Computed values

Formula	Space group	Case	Functional	Remark	Nearest-neighbour As–Se distance, charge state +3 [Å]	Nearest-neighbour As–Se distance, charge state +2 [Å]	Nearest-neighbour As–Se distance, charge state +1 [Å]
cristobalite-like germanium diselenide	I4̄2d, #122	arsenic interstitial defect	DD-RSH-CAM	this charge state isn't settled	2.63	2.60	2.38